short-circuited ZrB2(0001)/Al0.67Sc0.33N(0001)/ZrB2(0001) capacitor with a wurtzite film and Zr-terminated electrodes, single-domain ordered alloy film of 8 cation planes, less abundant cation in zigzag chains, atomically sharp contacts to AlB2-type ZrB2 strained to the film | PBEsol with a finer k-mesh on r2SCAN+rVV10 geometries (remark: the same calculation in r2SCAN+rVV10 missed its lab check; carriers spilled into the film in r2SCAN+rVV10, so barriers and fields reflect a pinned band edge, not the interface; includes any change in the interface's bonding) | change in electron Schottky barrier height on polarization reversal (P away from minus toward the electrode) -1.30 eV
tetragonal (P4mm) PbTiO3(001) sandwiched between MoO2-terminated SrMoO3(001) electrodes under short-circuit conditions, abrupt interfaces, cubic-phase perovskite SrMoO3 strained to match a single-domain, PbO-terminated film of 17 cation planes | r2SCAN+rVV10 (remark: this method missed its lab check; sensitive to the k-mesh; carriers spilled into the film in r2SCAN+rVV10, so barriers and fields reflect a pinned band edge, not the interface; includes any change in the interface's bonding) | change in electron Schottky barrier height on polarization reversal (P away from minus toward the electrode) 0.89 eV | ferroelectric modulation of the electron barrier height after scaling to a thick film (polarisation away from minus towards the electrode) 1.19 eV | λ_eff 0.057 Å
ferroelectric o-phase (Pca21) Hf0.5Zr0.5O2 (001) layer between two grounded Hf-terminated HfN (111) contacts, 8 cation layers, ordered alloy, rock-salt HfN strained to match the film, abrupt interfaces, single domain, polarization referenced to cubic fluorite | spin-polarized r2SCAN+rVV10 on geometries relaxed without spin (remark: the same calculation in r2SCAN+rVV10 missed its lab check; the electrode is strained by up to 5.3%; includes any change in the interface's bonding) | change in electron Schottky barrier height on polarization reversal (P away from minus toward the electrode) 0.33 eV
(0001)-oriented wurtzite Al0.75Sc0.25N between shorted (110)-oriented molybdenum electrodes, 8 cation layers thick, ordered alloy with zigzag minority-cation chains, bcc Mo strained to match the film, abrupt interfaces, single domain | PBEsol on r2SCAN+rVV10 geometries (remark: the same calculation in r2SCAN+rVV10 missed its lab check; the electrode is strained by up to 6.3%; includes any change in the interface's bonding) | change in electron Schottky barrier height on polarization reversal (P away from minus toward the electrode) -0.74 eV
short-circuited CoAl(110)/Hf0.5Zr0.5O2(001)/CoAl(110) capacitor with a ferroelectric Pca2_1 film, 8-cation-layer film, cation-ordered, CoAl electrodes (CsCl structure) strained to the film's lattice, monodomain, sharp interfaces, polarization referenced to the cubic fluorite phase | LDA on r2SCAN+rVV10 geometries (remark: the same calculation in r2SCAN+rVV10 missed its lab check; the electrode is strained by up to 6.9%; sensitive to spin; includes any change in the interface's bonding) | change in electron Schottky barrier height on polarization reversal (P away from minus toward the electrode) -0.76 eV
a shorted capacitor of polar (Pca21) Hf0.5Zr0.5O2 (111) between Ru(0001) electrodes, 6 cation planes thick, ordered alloy, hcp Ru strained to fit the film, abrupt single-domain model, polarization counted from cubic fluorite, with Ta in place of all the outermost cations and 1/2 O added for each outermost cation at its top interface, at the top electrode | LDA on r2SCAN+rVV10 geometries (remark: the same calculation in r2SCAN+rVV10 missed its lab check; includes any change in the interface's bonding) | change in electron Schottky barrier height on polarization reversal (P away from minus toward the electrode) -0.08 eV
tetragonal (P4mm) BaTiO3(001) sandwiched between VO2-terminated SrVO3(001) electrodes under short-circuit conditions, abrupt interfaces, cubic-phase perovskite SrVO3 strained to match a single-domain, BaO-terminated film of 17 cation planes | LDA on r2SCAN+rVV10 geometries (remark: the same calculation in r2SCAN+rVV10 missed its lab check; carriers spilled into the film in r2SCAN+rVV10, so barriers and fields reflect a pinned band edge, not the interface; includes any change in the interface's bonding) | change in electron Schottky barrier height on polarization reversal (P away from minus toward the electrode) 0.54 eV
metal-ferroelectric-metal stack of (111)-oriented Pca2_1 Hf0.5Zr0.5O2 and Cu(111) electrodes at zero bias, 6 cation layers, ordered cation arrangement, fcc copper pseudomorphic to the film, single ferroelectric domain, abrupt junctions, P relative to centrosymmetric cubic fluorite | r2SCAN+rVV10 (remark: this method missed its lab check; the electrode is strained by up to 5.7%; includes any change in the interface's bonding) | change in electron Schottky barrier height on polarization reversal (P away from minus toward the electrode) 0.11 eV | ferroelectric modulation of the electron barrier height after scaling to a thick film (polarisation away from minus towards the electrode) 0.12 eV | λ_eff 0.017 Å
tetragonal (P4mm) PbTiO3(001) sandwiched between SrO-terminated SrRuO3(001) electrodes under short-circuit conditions, 17 cation-containing layers, TiO2 facing the electrodes, film at -3% equibiaxial strain, cubic SrRuO3 perovskite strained into registry with it, atomically abrupt, monodomain | RPBE on r2SCAN+rVV10 geometries (remark: the same calculation in r2SCAN+rVV10 missed its lab check; sensitive to spin; carriers spilled into the film in r2SCAN+rVV10, so barriers and fields reflect a pinned band edge, not the interface; includes any change in the interface's bonding) | change in electron Schottky barrier height on polarization reversal (P away from minus toward the electrode) 2.45 eV
ferroelectric o-phase (Pca21) HfO2 (001) layer between two grounded Ti-terminated TiN (111) contacts, d = 8 cation planes, B1-phase TiN strained to be commensurate with the film, one domain, abrupt junctions, P referred to the cubic fluorite parent phase | r2SCAN+rVV10 (remark: this method missed its lab check; includes any change in the interface's bonding) | change in electron Schottky barrier height on polarization reversal (P away from minus toward the electrode) 0.01 eV | ferroelectric modulation of the electron barrier height after scaling to a thick film (polarisation away from minus towards the electrode) 0.01 eV | λ_eff 0.000 Å
a shorted capacitor of polar (Pca21) HfO2 (111) between Si-ended CoSi2(111) electrodes, 6 cation planes thick, fluorite-type CoSi2 strained to fit the film, abrupt single-domain model, polarization counted from cubic fluorite | RPBE on r2SCAN+rVV10 geometries (remark: the same calculation in r2SCAN+rVV10 missed its lab check; the electrode is strained by up to 5.3%; includes any change in the interface's bonding) | change in electron Schottky barrier height on polarization reversal (P away from minus toward the electrode) -0.28 eV
(0001)-oriented wurtzite Al0.67Sc0.33N between shorted (111)-oriented platinum electrodes, 8 cation planes thick, ordered alloy with zigzag chains of the rarer cation, fcc Pt strained to fit the film, abrupt single-domain model, with 1/3 N added for each outermost cation at its top interface, at the bottom electrode | PBEsol on r2SCAN+rVV10 geometries (remark: the same calculation in r2SCAN+rVV10 missed its lab check; includes any change in the interface's bonding) | change in electron Schottky barrier height on polarization reversal (P away from minus toward the electrode) -0.29 eV
metal-ferroelectric-metal stack of (111)-oriented Pca2_1 Hf0.5Zr0.5O2 and Pt(111) electrodes at zero bias, 6 cation layers, ordered cation arrangement, fcc platinum pseudomorphic to the film, single ferroelectric domain, abrupt junctions, P relative to centrosymmetric cubic fluorite | r2SCAN+rVV10 (remark: this method missed its lab check; an electrode reconstructed; includes any change in the interface's bonding) | change in electron Schottky barrier height on polarization reversal (P away from minus toward the electrode) -0.01 eV | ferroelectric modulation of the electron barrier height after scaling to a thick film (polarisation away from minus towards the electrode) -0.01 eV | λ_eff -0.002 Å
tetragonal (P4mm) KNbO3(001) sandwiched between NiO2-terminated LaNiO3(001) electrodes under short-circuit conditions, abrupt interfaces, cubic-phase perovskite LaNiO3 strained to match a single-domain, KO-terminated film of 17 cation planes | PBEsol on r2SCAN+rVV10 geometries (remark: the same calculation in r2SCAN+rVV10 missed its lab check; sensitive to spin; carriers spilled into the film in r2SCAN+rVV10, so barriers and fields reflect a pinned band edge, not the interface; includes any change in the interface's bonding) | change in electron Schottky barrier height on polarization reversal (P away from minus toward the electrode) 0.60 eV
a shorted capacitor of polar (Pca21) Hf0.5Zr0.5O2 (001) between W(110) electrodes, 8 cation planes thick, ordered alloy, bcc W strained to fit the film, abrupt single-domain model, polarization counted from cubic fluorite, with Al in place of all the outermost cations and 1/2 O removed for each outermost cation at its top interface, at the top electrode | RPBE on r2SCAN+rVV10 geometries (remark: the same calculation in r2SCAN+rVV10 missed its lab check; includes any change in the interface's bonding) | change in electron Schottky barrier height on polarization reversal (P away from minus toward the electrode) 0.86 eV
metal-ferroelectric-metal stack of (001)-oriented P4mm BaTiO3 and Pt(001) electrodes at zero bias, 13 cation planes thick, ending in TiO2, fcc Pt strained to fit the film, abrupt single-domain model | PBEsol with a finer k-mesh on r2SCAN+rVV10 geometries (remark: the same calculation in r2SCAN+rVV10 missed its lab check; carriers spilled into the film in r2SCAN+rVV10, so barriers and fields reflect a pinned band edge, not the interface; includes any change in the interface's bonding) | change in electron Schottky barrier height on polarization reversal (P away from minus toward the electrode) 0.41 eV
a shorted capacitor of wurtzite Zn0.67Mg0.33O (0001) between Nb-ended NbN(111) electrodes, 8 cation planes thick, ordered alloy with zigzag chains of the rarer cation, rock-salt NbN strained to fit the film, single domain | LDA on r2SCAN+rVV10 geometries (remark: the same calculation in r2SCAN+rVV10 missed its lab check; an interface reacted; carriers spilled into the film in r2SCAN+rVV10, so barriers and fields reflect a pinned band edge, not the interface; includes any change in the interface's bonding) | change in electron Schottky barrier height on polarization reversal (P away from minus toward the electrode) 0.65 eV
(0001)-oriented wurtzite Al0.67Sc0.33N between shorted (110)-oriented rhodium electrodes, 8 cation layers thick, ordered alloy with minority cations in zigzag chains, fcc Rh strained to match the film, abrupt interfaces, single domain | RPBE on r2SCAN+rVV10 geometries (remark: the same calculation in r2SCAN+rVV10 missed its lab check; the electrode is strained by up to 5.0%; includes any change in the interface's bonding) | change in electron Schottky barrier height on polarization reversal (P away from minus toward the electrode) 0.86 eV
metal–ferroelectric–metal stack (P4mm PbTiO3 (001) film, RuAl (001) electrodes with Ru termination, short-circuited), thickness 17 cation planes, terminated by TiO2, RuAl in the CsCl structure strained to match the ferroelectric, abrupt junctions, single-domain state | r2SCAN+rVV10 (remark: this method missed its lab check; the electrode is strained by up to 8.0%; carriers spilled into the film in r2SCAN+rVV10, so barriers and fields reflect a pinned band edge, not the interface; includes any change in the interface's bonding) | change in electron Schottky barrier height on polarization reversal (P away from minus toward the electrode) 0.95 eV | ferroelectric modulation of the electron barrier height after scaling to a thick film (polarisation away from minus towards the electrode) 1.14 eV | λ_eff 0.055 Å
(0001)-oriented wurtzite Al0.67Sc0.33N between shorted (111)-oriented aluminum electrodes, 8 cation planes thick, ordered alloy with zigzag chains of the rarer cation, fcc Al strained to fit the film, abrupt single-domain model, with 1/3 O added for each outermost cation at its top interface, at the top electrode | r2SCAN+rVV10 (remark: this method missed its lab check; an electrode reconstructed; includes any change in the interface's bonding) | change in electron Schottky barrier height on polarization reversal (P away from minus toward the electrode) 1.14 eV | ferroelectric modulation of the electron barrier height after scaling to a thick film (polarisation away from minus towards the electrode) 1.19 eV | λ_eff 0.050 Å
hexagonal wurtzite AlN(0001) slab between the C-terminated (111) surfaces of two TiC electrodes shorted together, 8 cation layers, mismatch taken up by straining the rock-salt TiC, abrupt interfaces, no domain walls | RPBE on r2SCAN+rVV10 geometries (remark: the same calculation in r2SCAN+rVV10 missed its lab check; includes any change in the interface's bonding) | change in electron Schottky barrier height on polarization reversal (P away from minus toward the electrode) -2.48 eV
(0001)-oriented wurtzite AlN between shorted (110)-oriented chromium electrodes, film: 8 cation layers, single domain, electrodes: BCC Cr strained to film, interfaces: abrupt | RPBE on r2SCAN+rVV10 geometries (remark: the same calculation in r2SCAN+rVV10 missed its lab check; includes any change in the interface's bonding) | change in electron Schottky barrier height on polarization reversal (P away from minus toward the electrode) -0.77 eV
metal-ferroelectric-metal stack of (111)-oriented Pca2_1 Hf0.5Zr0.5O2 and Au(111) electrodes at zero bias, 6 cation layers, ordered cation arrangement, fcc gold pseudomorphic to the film, single ferroelectric domain, abrupt junctions, P relative to centrosymmetric cubic fluorite | PBEsol with a finer k-mesh on r2SCAN+rVV10 geometries (remark: the same calculation in r2SCAN+rVV10 missed its lab check; the electrode is strained by up to 7.2%; an electrode reconstructed; includes any change in the interface's bonding) | change in electron Schottky barrier height on polarization reversal (P away from minus toward the electrode) 0.33 eV
(0001)-oriented wurtzite Al0.75Y0.25N between shorted (111)-oriented copper electrodes, 8 cation layers thick, ordered alloy with minority cations in zigzag chains, fcc Cu strained to match the film, abrupt interfaces, single domain | RPBE on r2SCAN+rVV10 geometries (remark: the same calculation in r2SCAN+rVV10 missed its lab check; includes any change in the interface's bonding) | change in electron Schottky barrier height on polarization reversal (P away from minus toward the electrode) -0.10 eV
a shorted capacitor of polar (Pca21) HfO2 (001) between Zr-ended ZrN(111) electrodes, 8 cation planes thick, rock-salt ZrN strained to fit the film, abrupt single-domain model, polarization counted from cubic fluorite | LDA on r2SCAN+rVV10 geometries (remark: the same calculation in r2SCAN+rVV10 missed its lab check; the electrode is strained by up to 6.9%; includes any change in the interface's bonding) | change in electron Schottky barrier height on polarization reversal (P away from minus toward the electrode) 0.38 eV
metal-ferroelectric-metal stack of (111)-oriented Pca2_1 Hf0.5Zr0.5O2 and Al(111) electrodes at zero bias, 6 cation layers, ordered cation arrangement, fcc aluminum pseudomorphic to the film, single ferroelectric domain, abrupt junctions, P relative to centrosymmetric cubic fluorite | TASK on r2SCAN+rVV10 geometries (remark: the same calculation in r2SCAN+rVV10 missed its lab check; includes any change in the interface's bonding) | change in electron Schottky barrier height on polarization reversal (P away from minus toward the electrode) -0.11 eV
a shorted capacitor of wurtzite GaN (0001) between Mo-ended MoN(0001) electrodes, 8 cation planes thick, NiAs-type MoN strained to fit the film, single domain | r2SCAN+rVV10 (remark: this method missed its lab check; an interface reacted; carriers spilled into the film in r2SCAN+rVV10, so barriers and fields reflect a pinned band edge, not the interface; includes any change in the interface's bonding) | change in electron Schottky barrier height on polarization reversal (P away from minus toward the electrode) -0.60 eV | ferroelectric modulation of the electron barrier height after scaling to a thick film (polarisation away from minus towards the electrode) -0.58 eV | λ_eff -0.019 Å
(001) slab of HfO2 in the polar orthorhombic Pca2_1 phase between the SrO faces of shorted SrVO3(001) electrodes, 8 cation planes thick, cubic perovskite SrVO3 strained to fit the film, abrupt single-domain model, polarization counted from cubic fluorite | PBEsol on r2SCAN+rVV10 geometries (remark: the same calculation in r2SCAN+rVV10 missed its lab check; the electrode is strained by up to 7.2%; sensitive to spin; includes any change in the interface's bonding) | change in electron Schottky barrier height on polarization reversal (P away from minus toward the electrode) -0.44 eV
a shorted capacitor of polar (Pca21) Hf0.5Zr0.5O2 (001) between Ti-ended TiN(111) electrodes, 8 cation planes thick, ordered alloy, rock-salt TiN strained to fit the film, abrupt single-domain model, polarization counted from cubic fluorite, with 1/6 O added for each outermost cation at its top interface, at the top electrode | r2SCAN+rVV10 (remark: this method missed its lab check; sensitive to spin; includes any change in the interface's bonding) | change in electron Schottky barrier height on polarization reversal (P away from minus toward the electrode) -0.05 eV | ferroelectric modulation of the electron barrier height after scaling to a thick film (polarisation away from minus towards the electrode) -0.05 eV | λ_eff -0.004 Å
hexagonal wurtzite Al0.75Sc0.25N(0001) slab between the N-terminated (111) surfaces of two TaN electrodes shorted together, monodomain ordered-alloy ferroelectric (zigzag minority-cation chains) 8 cation layers thick, B1 TaN constrained to its in-plane lattice, abrupt interfaces | r2SCAN+rVV10 (remark: this method missed its lab check; an electrode reconstructed; includes any change in the interface's bonding) | change in electron Schottky barrier height on polarization reversal (P away from minus toward the electrode) -0.47 eV | ferroelectric modulation of the electron barrier height after scaling to a thick film (polarisation away from minus towards the electrode) -0.45 eV | λ_eff -0.017 Å
(0001)-oriented wurtzite AlN between shorted (111)-oriented silver electrodes, idealized single-domain stack with sharp interfaces, film of 8 cation planes, its in-plane lattice imposed on cubic close-packed Ag | r2SCAN+rVV10 (remark: this method missed its lab check; the electrode is strained by up to 5.3%; an electrode reconstructed; includes any change in the interface's bonding) | change in electron Schottky barrier height on polarization reversal (P away from minus toward the electrode) 1.28 eV | ferroelectric modulation of the electron barrier height after scaling to a thick film (polarisation away from minus towards the electrode) 1.35 eV | λ_eff 0.044 Å
hexagonal wurtzite Al0.67Sc0.33N(0001) slab between the Rh-terminated (001) surfaces of two RhAl electrodes shorted together, single-domain ordered alloy film of 8 cation planes, less abundant cation in zigzag chains, atomically sharp contacts to CsCl-type RhAl strained to the film | RPBE on r2SCAN+rVV10 geometries (remark: the same calculation in r2SCAN+rVV10 missed its lab check; the electrode is strained by up to 5.3%; includes any change in the interface's bonding) | change in electron Schottky barrier height on polarization reversal (P away from minus toward the electrode) 0.87 eV